vdW-DF-cx gives bismuth cobalt iron oxide (Bi2CoFeO6) (space group R3) (remark: doubtful: it includes the strain energy of another functional's geometry) an enthalpy of formation of -1.32 eV per atom.